Calculated properties

Mg$_{3}$K$_{2}$SiP$_{4}$ in #21 by hybrid DFT (HSE06) → theoretical energy band gap 1.96 eV